We ran DFT (r2SCAN) on Ni2PtF8(001) (space group C2/m) (4.2 Å thick) (remark: not the ground state) and found that its calculated band gap is 1.7 eV.